First-principles data

| crystal | symmetry | method | remark | result |
|---|---|---|---|---|
| Cs2CuGaCl6 | P-3m1 | DFT (PBEsol) | doubtful | hole eff. mass (directional harmonic avg.) 7.569 m₀ |
| CdAuSb | P4/nmm | MACE-MPA-0 (machine-learned potential) | - | V/N 26.0 Å³ per atom |